Calculated properties

| crystal | space group | theory | remark | volume deformation potential a_V of the HSE06 bandgap [eV] | pressure derivative of the HSE06 energy gap [meV per GPa] |
|---|---|---|---|---|---|
| Cs2TlErBr6 | P2_1/c | HSE06, on r2SCAN+rVV10's cells | 4f levels left out | 3.48 | -215.9 |